DFT results

1. Na<sub>2</sub>Hg (space group I4/mcm): MACE-MPA-0 (machine-learned potential) softest optical mode frequency at q = 0 (negative if unstable) 33.53 cm⁻¹